Computed values

At the DFT-PBEsol level, NbW4CrN6 (P-6m2) (spins ferromagnetic) shows a mean density of states in a window of roughly ±0.4 eV centred on EF of 0.575 states/eV per atom, a near-EF spin polarization of 7.45 %, a modulus of rigidity (Hill average) of 183.1 GPa, a Young's modulus E in the Hill approximation of 469.9 GPa, a C11 of 634.5 GPa and a C12 of 168.7 GPa.
At the DFT-r2SCAN level, Ta4Mo3 (P6/mmm) shows a C33 of 358.2 GPa, a C44 of 41.54 GPa, a polycrystalline Poisson's ratio ν (Hill average) of 0.376, a longitudinal wave velocity of the polycrystalline aggregate of 4.731 km s⁻¹, a transverse elastic wave velocity in the polycrystal of 2.110 km s⁻¹ and a ΘD (elastic) of 273.3 K.